Calculated properties

[PBE0-D3(BJ) on r²SCAN+rVV10 geometries] Hf₂Si₂O₅N₂ in non-crystalline form, reaction Si-O + NH3 → Si-NH2 + H-O of one molecule with one Si-O bond, single bond site chosen for a low-lying transition state (Si–O, 1.59 Å), Si attacked with 3 O and 1 N bonded, O leaving with 1 Si and 1 Hf bonded at 132° to the bond (remark: barely checked against measurements; a learned potential made the glass; other bonds change too; probably about 0.2 eV too low, to judge by coupled cluster on molecules; the search is unsure in glasses with a metal; the highest of 3 saddles): saddle-point energy (isolated molecule + pristine glass taken as zero) = 0.43 eV
[RPBE//r²SCAN+rVV10] clean Ge(111)-2×2 with adatoms, reaction GaCl3(g) → GaCl2* + Cl* (dissociative adsorption; GaCl2 goes to the Ge rest atom and Cl to the Ge adatom) at an adatom and the nearest rest atom (bare Ge and bare Ge), 1.66 nm² cell (remark: not checked against measurements): E_ads before reaction (negative = bound) = -0.81 eV, E_rxn (product vs. separated reactants) = -0.72 eV
[PBEsol on r²SCAN geometries] substitutional vanadium on an tantalum site in a-Ta₅₀Si₂₀N₃₀, arithmetic mean over sites (remark: not checked against measurements; a learned potential made the glass; sites were chosen for an easy hop of the host's atom): vacancy binding energy, E_b, with a neighbouring Ta vacancy (positive if attractive) = -0.25 eV, ΔE‡ for the hop into a neighboring Ta vacancy = 1.36 eV, activation energy of the vacancy hop relative to that of Ta itself (difference in barriers minus vacancy binding) = -0.23 eV
[r²SCAN on r²SCAN+rVV10 geometries] Si₀.₅Ge₀.₅(100) surface with OH bound to the Si atom and H to the Ge atom of each dimer, on alternating sides of the row, Cl atom (bonded to H and 3 F) of intact adsorbed ClF3, adsorbate coverage of 0.82 per nm² (remark: one random arrangement of the alloy; at best metastable, as a reacted form is lower): net Bader charge of the chlorine atom in the ground state = 0.94 e
[r²SCAN+rVV10//rev-vdW-DF2] AlI₃ on Al/Ni-terminated NiAl(110) + 1.2 iPr-amd/nm² precoverage, 1.64 nm² cell, iPr-amd: N,N'-diisopropylacetamidinate (remark: the same calculation in rev-vdW-DF2 missed its lab check on clean surfaces; a bond is so stretched that an adsorbate may be little more than its pieces; an adsorbed state may be short-lived; it may split as it lands): E_ad (negative = bound) = -2.28 eV
[DD-r²SCAN] C (#227), substitutional Co, total spin moment of 0 μB in the +1 charge state and 1 μB in the 0 charge state (remark: such values missed their lab check): spectral width of the emission at T = 0 K (e⁻ capture, initial q = +1) = 0.25 eV, emission FWHM at 0 K for hole capture in charge state 0 = 0.28 eV
[r²SCAN] amorphous ternary oxide containing gallium and zinc in a mole ratio of 1 to 1, Ga atom (bonded to 4 O; 3.88 Å from the defect) at an O vacancy (charge +2; the missing O was bonded to 2 Ga and 1 Zn; nearest metals Zn at 2.5 Å, Ga at 2.9 Å, Ga at 2.9 Å, Zn at 2.9 Å and Ga at 3.1 Å) (remark: not checked against measurements; a learned potential made the glass; includes a lasting rearrangement of the glass; without the cell's charged background, about 0.2 eV higher per unit of positive charge; with the core hole its sign may differ): initial-state Ga 1s binding energy relative to the average for gallium in the defect-free film = 0.26 eV, Ga 1s BE shift (initial state only, same atom, defective minus pristine) = 0.21 eV
[r²SCAN-D4/SMD//B3LYP-D4 with no outer waters] [TiO(H₂O)₅]^2+ + C₂H₄O₃ <=> [Ti(C₂H₃O₃)(OH)(H₂O)₄]^2+ + H₂O (aqueous), ligand, in any protonation state: glycolate (remark: not checked against measurements, and ωB97M-V/SMD's mean absolute error on binding constants is 9.3 log units): base-10 logarithm of the equilibrium constant at 25 °C = 1.7